Simulation summary

* one B atom filling a single Si vacancy 4.9 Å beneath the Ni/Si-terminated (111) facet of NiSi, axis convention b < a < c: rev-vdW-DF2 (remark: this method missed its lab check on pure metals) substitution energy (B taken from gaseous BH3 minus 3/2 H2, Si returned to solid Si) 0.26 eV
* one In-for-Si substitution 4.4 Å deep in tetragonal MoSi₂(112) with Si termination: rev-vdW-DF2 (remark: this method missed its lab check on pure metals) substitution energy (In taken from gaseous InH3 minus 3/2 H2, Si returned to solid Si) 0.06 eV
* Mo(111) with one Mo atom 5.2 Å below the surface replaced by C, off-site relaxation of C: BEEF-vdW on rescaled rev-vdW-DF2 geometries (remark: the same calculation in rev-vdW-DF2 missed its lab check on pure metals) substitution energy (C taken from gaseous CH4 minus 2 H2, Mo returned to solid Mo) 4.01 eV
* F in place of one Si atom 0.3 Å below the Si-terminated C49-TiSi2(021) surface, axes a < c < b, F relaxes off the site: RPBE on rescaled rev-vdW-DF2 geometries (remark: the same calculation in rev-vdW-DF2 missed its lab check on pure metals; the real surface would probably be partly covered by its own adatoms) substitution energy (F taken from gaseous HF minus ½ H2, Si returned to solid Si) -0.81 eV, segregation energy (from the like site 5.1 Å deep, negative if this site is favored) -3.23 eV
* Ru in place of one Rh atom 4.3 Å below the Rh(111) surface: BEEF-vdW on rescaled rev-vdW-DF2 geometries (remark: the same calculation in rev-vdW-DF2 missed its lab check on pure metals) substitution energy (Ru taken from solid Ru, Rh returned to solid Rh) 0.03 eV